Calculated properties

* Ni3Si [Pm-3m], L12 structure, in tension along [110], other stresses relaxed: r2SCAN meta-GGA (remark: past the first instability in r2SCAN) bond distance r_Ni–Si (bond with the largest elongation, ε_tensile = 12.5%) 2.754 Å